Computed values

revPBE run on YGdO2 [R3m] finished: average electron speed at the Fermi level = 1.607 10⁵ m/s, max. atomic spin moment m_s = 6.772 μ_B
PBE run on AuSbS2 [C2/m] (remark: doubtful) finished: average electron speed at the Fermi level = 7.905 10⁵ m/s